First-principles data

Fe_5/ZnO(10-10) (wurtzite, bare surface), lowest form found, unreacted with the surface; PBEsol (remark: the same calculation in r2SCAN+rVV10 missed its lab check; rests on an intact structure that is metastable against reacting with the surface); energy cost of dividing into two surface-bound clusters with 3 and 2 atoms: 2.17 eV
Au_5/F-TiN(111) (full F layer on the next N sites), lowest form found, unreacted with the surface; PBEsol (remark: the same calculation in r2SCAN+rVV10 missed its lab check; a larger cell may hold a lower, longer shape; rests on an intact structure that is metastable against reacting with the surface; an idealized termination); energy cost of dividing into two surface-bound clusters with 3 and 2 atoms: 2.53 eV